Calculated properties

Compound	Symmetry	Case	Method	Remark	Result
gas-phase dissociation Sn(NMe2)⁺ → Sn + NMe2⁺ (rearranged)	-	-	ωB97M-V//ωB97X-D3(BJ)	not checked against measurements; an atom's spin-orbit lowering may be too small	dissociation energy at 0 K 1.91 eV
Ga-doped BaTiO3 perovskite with 1 Ga on Ti sites and 1 interstitial hydrogen per 8 f.u.	-	most stable arrangement identified, P1 cell fully relaxed at 0 GPa	r²SCAN+rVV10	not checked against measurements	largest displacement of O from its ideal site 0.12 Å; mean bond length of H 0.967 Å; shortest bond of H 0.967 Å; effective coordination number of H 1
3C-SiC	F-43m	interstitial Co, charge -1, no free-carrier scattering, 1e20 defects/cm³	PBEsol (partly with r²SCAN force constants) + T-matrix and Boltzmann transport	the same calculation in r2SCAN missed its lab check on dopants that give free carriers; the defect's scattering is probably a little low; may not be converged in the phonon mesh	lattice thermal conductivity at 300 K (with only the defect's force-constant change, as if it had no mass) 340 W/(m K)
wurtzite GaN	No. 186	osmium replacing gallium, charge +2, spin 1/2, about Cs symmetry, nucleus: Ga with 4 N at 1.92 to 2.01 Å, 3.19 Å from the atom with the most spin	r²SCAN on HSE06 geometries	-	quadrupole coupling eQVzz/h of ⁶⁹Ga 21.2 MHz; net spin on the atom (in its Voronoi cell) -0.001 electrons